DFT results

We ran PBEsol on the (11-20) surface of Hg2ZnSTe2 [P3m1] (4.4 Å film) and found that its E_surf is 0.2 J m⁻². We ran HSE06 on Mg2Pb5S4Se3 [Cm] and found that its computed widest band gap in the vicinity of the Fermi level is 0.814 eV and its computed energy of the lowest unoccupied state relative to the highest occupied state is 0.814 eV. We ran TM on Zr substituting for Ta in TaIrSi [Pnma] (1 of 8 replaced) and found that its mean density of states in a window of roughly ±0.4 eV centred on EF is 0.347 states/eV per atom. When RuRh3Co5 [Fmm2] is calculated with PBEsol, the magnetization M is 0.8 μB/atom.